DFT results

| Crystal | Space group | System | Method | Remark | Result |
|---|---|---|---|---|---|
| (100) tetragonal Ni6GeTe2 surface | I4mm | 3.7 Å thick layer | HSEsol | - | work function 4.76 eV |
| rhombohedral Fe4Co3Ni | R-3m | neutral cobalt vacancy (VCo) (site 2 of 2), 32 atoms per supercell | DFT (r2SCAN) | - | mean outward shift of the defect site's first shell of neighbours -0.084 Å; largest shift of a host atom 0.100 Å |
| zinc-blende HgSe | - | chromium incorporated on the mercury sublattice (CrHg), 1 in every 16 substituted | TM | doubtful: it includes the strain energy of another functional's geometry | substitution energy 0.38 eV |
| orthorhombic LaPt3Au | Imm2 | - | DFT (PBEsol) | - | calculated band gap 0.00 eV |
| orthorhombic LaYAuSi3 | Fmmm | zinc incorporated on the gold sublattice (ZnAu), 1 in every 4 substituted | r2SCAN+SOC | doubtful: it includes the strain energy of another functional's geometry | substitution energy 1.08 eV |
| rhombohedral Y3Zr3TaN8 | R-3m | lead incorporated on the zirconium sublattice (PbZr), 1 in every 12 substituted | HISS | - | density of states within about 0.4 eV of the Fermi level 0.145 states/eV per atom |
| tetragonal TaCoNi | I4mm | - | PBEsol+DMFT | - | largest lasting moment of a d shell in the paramagnet 0.366 μB; largest instantaneous moment of a d shell 1.451 μB; mass enhancement of the quasiparticles 1.517 |
| tetragonal HfPt6Ga | P4/mmm | neutral platinum vacancy (VPt) (next to 4 Ga and 8 Pt), 32-atom host supercell, chemical potentials taken from the elemental phases | hybrid DFT (HSE06) | doubtful: it includes the strain energy of another functional's geometry | formation energy 1.54 eV |
| hexagonal BaNi2Al9 | P6/mmm | - | rev-vdW-DF2 | - | density of states within about 0.4 eV of the Fermi level 0.347 states/eV per atom |
| HfTi2GeO8 | Pm | neutral H interstitial, 24-atom cell | DFT (r2SCAN) | doubtful | net spin moment of the cell 1 μB; largest spin moment on one atom 0.301 μB |
| orthorhombic Sc3VO7 | C222_1 | tin incorporated on the vanadium sublattice (Sn_V), 1 in every 4 substituted | DFT (PBEsol) | - | substitution energy 4.59 eV |
| triclinic Hf3ZrO | P1 | neutral zirconium vacancy (VZr) (13-fold site), 30 atoms per supercell | DFT (PBEsol) | - | density of states within about 0.4 eV of the Fermi level 0.707 states/eV per atom |
| BaLaAgS3 | C2/m | - | DFT (r2SCAN) | - | lattice constant a 18.15 Å; lattice constant b 4.214 Å; lattice constant c 8.642 Å |
| BaCuAs | P213 | (001) surface, 16.5 Å film | DFT-LDA | - | electron affinity 2.54 eV |
| TaIr5 | Cmmm | (100) surface, 3.9 Å film | BLYP | - | density of states within about 0.2 eV of the Fermi level 1.503 states/eV per atom |
| Zr4Mo4CN7 | Pm | neutral Mo vacancy (site 3 of 4), 32-atom cell | WC | - | density of states within about 0.4 eV of the Fermi level 0.387 states/eV per atom |
| RbTlIn2ICl3 | Pm | - | hybrid DFT (HSE06) | - | formation energy -1.11 eV per atom |
| SrPd2Al | R-3m | (10-10) surface, 10.0 Å film | hybrid DFT (HSE06) | doubtful: it includes the strain energy of another functional's geometry | surface energy 1.12 J/m² |
| orthorhombic RhPt5In2 | Pbam | neutral platinum antisite on the rhodium site (PtRh), 32-atom host supercell, chemical potentials taken from the elemental phases | WC | doubtful: it includes the strain energy of another functional's geometry | formation energy -0.32 eV |
| AgAu3In | C2/c | - | optB86b-vdW | - | density of states within about 0.4 eV of the Fermi level 0.291 states/eV per atom |
| monoclinic RuIr2Cu2Al4 | C2 | - | DFT (r2SCAN) | - | density of states within about 0.4 eV of the Fermi level 0.617 states/eV per atom |
| Ag2CuSnSe4 | I-42m | neutral Cu-on-Ag antisite, 32-atom cell | mBEEF | - | density of states within about 0.4 eV of the Fermi level 0.517 states/eV per atom |
| hexagonal BaRh3Ge2 | P6/mmm | - | hybrid DFT (HSE06) | - | calculated band gap 0.00 eV |
| In4GeS3 | I4/mmm | (100) surface, 13.9 Å film | BEEF-vdW | - | density of states within about 0.2 eV of the Fermi level 0.257 states/eV per atom |
| tetragonal ScPd2In7 | I4/mmm | - | SevenNet-0 (machine-learned potential) | - | formation energy -0.39 eV per atom |
| trigonal LaPdHg | P31m | cobalt incorporated on the palladium sublattice (CoPd) (next to 6 Hg and 3 La), 1 in every 9 substituted | hybrid DFT (HSE06) | - | substitution energy 1.39 eV |
| SrIr2CuGa4 | R-3m | (11-20) surface, 6.3 Å film | hybrid DFT (HSE06) | - | work function 4.06 eV |
| monoclinic InSnI3 | C2/m | - | DFT (r2SCAN) | - | calculated band gap 1.65 eV |
| monoclinic K6Na6Pt6SbTe11 | Cm | - | r2SCAN+rVV10 | - | largest spin moment on one atom 0.242 μB |
| (10-10) hexagonal BaPdO3 surface | P6_3mc | 4.9 Å thick layer | HISS | - | electron affinity 1.42 eV |
| Cu3Ru3NbIr | P3m1 | - | DFT (PBEsol) | - | volume 13.3 Å³ per atom |
| monoclinic NaLi2AgIn2Ga2S8 | C2 | - | PET-OMAD-S (machine-learned potential) | - | volume 22.4 Å³ per atom |